DFT results

[r2SCAN+rVV10] t-HfO2:Sm (P42/nmc) with 12.5% Sm on the cation sublattice and 3.12% charge-compensating V_O on the O sublattice, fully relaxed Hf28Sm4O62 supercell, one special quasi-random structure (remark: the tetragonal cell is distorted, and is tetragonal only on average; nearer to cubic than to tetragonal): volume per cation site = 33.71 Å³
[PBE0-D3(BJ) on r2SCAN+rVV10 geometries] amorphous SiO2 network, one N2 molecule, lowest-energy solute site in one amorphous cell, centred 3.1 Å from the nearest atom of the solute-free host, minimum solute–host separation r(N–O) = 3.07 Å (remark: not checked against measurements; a learned potential made the glass): E_sol (vs. free gas, < 0 if bound) = -0.27 eV
[HSE06-D3//r2SCAN+rVV10] adsorption system of HCOOH on hydroxylated ZrO2(-111) (monoclinic phase), 4.5 bridging OH nm^-2, coverage 0.75 per nm², reacted: split into CHO2 (on Zr) and H (on O), 1 O-H bond opened (remark: not checked against measurements; other products may be lower): reactive chemisorption energy, gas-phase reference (negative = exothermic) = -2.32 eV
[PBE0-D3(BJ)//ωB97X-D3(BJ)] the gas-phase dissociation Zn(OEt)2 → Zn(OEt) + OEt (remark: not checked against measurements; a structure keeps a stray imaginary mode): energy required to break the bond at T = 0 K = 3.33 eV
[r2SCAN on HSE06 geometries] zircon-type ZrSiO4, O vacancy, charge -1, spin 1/2, about Cs symmetry, nucleus: O with 1 Si at 1.64 Å and 2 Zr at 2.11 to 2.25 Å, 2.25 Å from the atom with the most spin: C_Q(¹⁷O) = -3.19 MHz, ∫(ρ↑ − ρ↓) dV over the atom's Voronoi cell = 0.022 electrons
[r2SCAN+rVV10] polar o-phase (Pca21) Hf0.5Zr0.5O2 (110) film with 8 layers of metal ions and vacuum on both sides, c-axis polarization, alternating hafnium and zirconium planes, H2O uptake of 5 per 37 Å² per side (remark: not checked against measurements): average bond length in cation layer 1 from the surface (averaged over both surfaces) = 2.135 Å, average bond length in cation layer 2 from the surface (averaged over both surfaces) = 2.129 Å, average bond length in cation layer 3 from the surface (averaged over both surfaces) = 2.138 Å, average bond length in cation layer 4 from the surface (averaged over both surfaces) = 2.136 Å
[CCSD(T)//ωB97X-D3(BJ)] gas-phase dissociative ionization e⁻ + nPrOH → C2H5⁺ + CH2OH + 2 e⁻, parent molecule: 1-propanol: E_th (thermochemical, 0 K) = 11.72 eV
[r2SCAN ΔSCF on r2SCAN+rVV10 geometries] non-crystalline InGaZnO4 carrying 6.9 OH per nm² of surface, surface Ga atom (bonded to 4 O, and to O of the adsorbate; 1.1 Å below the adsorbate-free surface's top heavy atom) beside the adsorbed product of the step O-WF5* + H2O → O-WF4(OH)* + HF (earlier: WF6 binds at O-H and loses F as HF), adsorbed at a surface density of 0.86 × 10¹⁴ per cm² (remark: its lab check passed, but had no case like this; one small patch, and a learned potential made the glass; the surface is metastable, as it has a lower form; the product may have lower forms): XPS chemical shift of Ga 2p3/2 from the substrate component = 0.62 eV, initial-state component of the Ga 2p3/2 binding energy shift with respect to the substrate line = 0.12 eV, final-state (screening) contribution to the Ga 2p3/2 binding energy shift from the substrate line = 0.50 eV
[optB88-vdW//rev-vdW-DF2] CH3O(ads) → CH3(ads) + O(ads) on NiSi(010) (Ni/Si termination, b < a < c) (remark: the same calculation in rev-vdW-DF2 missed its lab check): transition-state energy relative to the adsorbed reactant = 1.31 eV
[ωB97X-D3(BJ)] gaseous TaCl4(O2CH)⁻, doublet, anion of: tetrachloro(formato)tantalum: shortest center-to-ligand Ta-Cl distance = 2.336 Å, center-to-ligand d_max(Ta–Cl) = 2.411 Å, centre-to-ligand Ta–O distance = 2.192 Å, θ_min(Cl–Ta–Cl) = 92 °, largest Cl–Ta–Cl bond angle = 174 °, smallest chlorine–tantalum–oxygen angle = 87 °
[LAK on r2SCAN geometries] a-InGaZnO (In:Ga:Zn = 2:2:1), O atom (bonded to 2 In and 1 Zn; 3.54 Å from the defect) at interstitial H (charge -1; as a hydroxyl; nearest metals Ga at 2.4 Å, Zn at 2.4 Å, Ga at 2.6 Å, In at 2.8 Å and Zn at 2.9 Å) (remark: such values missed their lab check; a learned potential made the glass; it may ionize in a larger cell; metals trap two of the electrons, and in HSE06 such forms are almost never as stable as charge +1): ¹⁷O quadrupole coupling constant (C_Q) = 4.10 MHz
[r2SCAN+rVV10] wurtzite Al0.75Sc0.25N doped with 16.7% Y on the cation sites, (0001) film, in-plane biaxial strain +1%, a single quasi-random Al28Sc12Y8N48 configuration (remark: not checked against measurements): ε_11^S (static, ⊥ c) = 10.47, static dielectric constant along c at fixed strain = 15.13